Calculated properties

1. Al (Im-3m): r2SCAN+D3(BJ) electronic density of states near the Fermi level (within about 0.2 eV) 0.380 states/eV per atom, average electron speed at the Fermi level 16.72 10⁵ m/s